Computed values

| Crystal | Space group | Case | Functional | HSE06 depth of the valence band maximum below the vacuum level [eV] | EA (HSE06) [eV] |
|---|---|---|---|---|---|
| Ti₂Si₂O₇(110) surface | C2/m | against: water | HSE06, as a correction to r2SCAN | 5.82 | 2.64 |